Calculated properties

DFT-r2SCAN predicts that the NiRuSc₂(110) surface in P4/mmm (13.5 Å thick layer) has a mean nearest-neighbour (NN) spacing of 2.673 Å, a separation of the film's two opposite outermost atomic planes of 11.30 Å and a smallest interatomic separation of 2.575 Å.

DFT-r2SCAN predicts that AuRuLa₄ in C2/c has a density of states within about 0.4 eV of the Fermi energy of 0.993 states/eV per atom.